Simulation summary

## MgZr₂Rh (P4mm)
WC results
volume: 19 Å³ per atom

## Ta₃Mo₂Rh (P4/mmm)
DFT-PBEsol results
volume: 16 Å³ per atom

## RuAu (Fddd)
WC results
volume: 15 Å³ per atom

## Si2GeSn (R3m), +0.8% biaxial strain in the (0001) plane
DFT-PBEsol results
volume: 24 Å³ per atom